Computed values

non-defect Hf-O bond near the interface of a-InGaZnO4 covered by a-HfO2 (2.4 Å into the amorphous HfO2 from interface 1, total charge 0, reaction: among the atoms of Hf-O + H2, a step that breaks O-H, Hf-H, Hf-O, Hf-H, Hf-O, Hf-O, Hf-O and Hf-O and forms Zn-O, O-Hf, O-H, Hf-O, Hf-O, Hf-O and O-H) was studied in HISS (remark: one path at one site in one model; an end point may not be fully relaxed; not checked against measurements), where its energy of the initial state relative to the neutral site alone and H2 in the gas equals 1.20 eV.
Within r2SCAN molecular dynamics, a knocked-on germanium atom in cubic Ge (Fd-3m, No. 227) (144-atom cell, T = 0 K, struck atom bound to 4 Ge atoms, initial momentum tilted about 3° from [100] and 52° from the direction of a bonding partner, Ge atom 1.5 Å forward along the recoil axis at a lateral offset of 1.9 Å) (remark: not checked against measurements; from the kinematics of one head-on collision with a free atom) is found to have a minimum Xe ion energy to give the threshold recoil (for any lasting damage) of 17.9 eV and a minimum electron energy to give the threshold recoil (for any lasting damage) of 392 keV.
Within rev-vdW-DF2, Ir(211) with adsorbed CCHCHCHCCHO (remark: this method missed its lab check) is found to have a formation energy (against CH4(g), H2O(g) and H2(g)) of 5.57 eV.
Within CCSD(T)//ωB97X-D3(BJ), dissociative electron capture by gaseous TaCl3I to give TaCl2I⁻ and atomic chlorine (remark: not checked against measurements) is found to have a thermochemical threshold energy at 0 K of 2.78 eV.
An O atom (bonded to 1 In and 2 Ga; 3.51 Å from the defect) at an O vacancy (charge +2; the missing O was bonded to 2 In and 2 Ga; nearest metals In at 2.3 Å, Ga at 2.5 Å, In at 2.6 Å, Ga at 3.0 Å and Ga at 3.3 Å) in low-density amorphous structure of InGaZnO4 at 5.53 grams per cubic centimetre was studied in DFT-r2SCAN (remark: not checked against measurements; a learned potential made the glass; without the cell's charged background, about 0.2 eV higher per unit of positive charge; with the core hole its sign may differ), where its initial-state O 1s binding-energy shift (relative to its element's mean in the defect-free film) equals -0.26 eV and its initial-state O 1s binding-energy shift (relative to the same atom without the defect) equals -0.26 eV.
gaseous Hf(MeCp)Et3 was studied in PBE0-D3(BJ), where its dipole moment equals 1.31 D, its HOMO energy equals -6.51 eV, its calculated HOMO-LUMO gap equals 5.88 eV, its zero-point energy equals 791.6 kJ/mol, its standard entropy at 298 K equals 588 J/(mol K) and its harmonic wavenumber of the strongest infrared band equals 3017 cm-1.
AlMe3 adsorbed on amorphous SiO2 with 4.1 Si-CH3 per nm² (coverage 0.69 per nm², reacted: split into AlC2H6 (on O) and CH3 (on Si), 1 Al-C bond opened) was studied in HSE06-D3//r2SCAN+rVV10 (remark: not checked against measurements; one small patch, and a learned potential made the glass; counts from the monomer, though the vapour can be largely dimers; other products may be lower), where its reactive adsorption energy from the gas (negative if exothermic) equals -2.09 eV.
Within r2SCAN-D4/SMD//B3LYP-D4 with no outer waters and a literature proton hydration energy, the deprotonation of [Ge(C6H4O2)(OH)2(H2O)] to [Ge(C6H4O2)(OH)3]⁻ and H⁺ in aqueous solution (ligand, in any protonation state: catecholate) (remark: the same calculation in ωB97M-V/SMD missed its lab check; the method's mean absolute error on like measurements is 4.0 log units) is found to have a pKa at 25 °C of 0.7.
Within HISS, an As_C center in cubic diamond (C) (total magnetic moment 0 μB for q = +1 and 1 μB for q = 0) (remark: from an extrapolated curve; such barriers missed their lab check, and real ones can be far lower) is found to have a classical capture barrier from the configuration-coordinate curves (electron capture at charge +1) of 0.07 eV.
The coherent twin boundary with (112) as the twin plane in cubic W (Im-3m, No. 229) was studied in DFT-r2SCAN (remark: rough), where its expansion normal to the fault equals 0.09 Å.
Within r2SCAN with a full core hole, an O atom (of a hydroxyl; neighbours Ga at 1.92 Å (which has 4 O), Zn at 2.04 Å (4 O), In at 2.47 Å (6 O); H at 1.002 Å; 1.0 Å from the defect) at interstitial H (charge +1; as a hydroxyl; nearest metals Zn at 2.2 Å, Ga at 2.4 Å, In at 2.5 Å, In at 2.8 Å and In at 2.9 Å) in amorphous InGaZnO_x (In/Ga/Zn molar ratio 5/1/3) (remark: such values missed their lab check; a learned potential made the glass) is found to have a shift of the onset of the O K-edge absorption (relative to the same atom without the defect) of 1.90 eV and a shift of the centroid of the O K-edge absorption (relative to the same atom without the defect) of 0.81 eV.
Within LAK with a full core hole on r2SCAN geometries, an O atom (neighbours Ga at 1.87 Å (which has 4 O), In at 2.13 Å (4 O), In at 2.16 Å (5 O); 2.76 Å from the defect) at an O vacancy (charge 0; the missing O was bonded to 1 In, 1 Ga and 2 Zn; nearest metals Ga at 1.7 Å, Zn at 1.9 Å, Zn at 2.0 Å, In at 2.9 Å and Ga at 3.2 Å) in amorphous InGaZnO_x (In/Ga/Zn molar ratio 4/2/3) (spectral broadening 1 eV, measured ZnO peak used as the energy calibration standard) (remark: not checked against measurements; a learned potential made the glass) is found to have a peak cross-section of the O K-edge absorption (1st of 3 peaks) of 0.87 Mb, a peak cross-section of the O K-edge absorption (2nd of 3 peaks) of 0.61 Mb and a peak cross-section of the O K-edge absorption (3rd of 3 peaks) of 0.79 Mb.